Calculated properties

Q: What does r2SCAN + spin-orbit coupling give for KCsCl₆ [P2/m, monoclinic]?
A: The valence-band spin splitting is 0.00 meV, the spin-splitting parameter α of the valence band is 0.00 eV Å, the spin-orbit-induced spin splitting in the conduction band is 0.00 meV and the conduction-band spin-splitting coefficient α is 0.00 eV Å.

Task: estimate the r2SCAN + spin-orbit coupling result for Na3AsBr6 [P21/c].
Answer: valence-band spin splitting 0.00 meV, spin-splitting parameter α of the valence band 0.00 eV Å, spin-orbit-induced spin splitting in the conduction band 0.00 meV and conduction-band spin-splitting coefficient α 0.00 eV Å